ZrO2 in the monoclinic P21/c phase with cation-site fractions of 6.25% La and 3.12% Ce and a compensating O-site vacancy fraction of 1.56%, no applied stress, one SQS realization with cell contents Zr29La2CeO63 by HSE06 on r²SCAN+rVV10 geometries (remark: not checked against measurements) -> energy relative to the polar orthorhombic Pca2_1 phase -28.9 meV per formula unit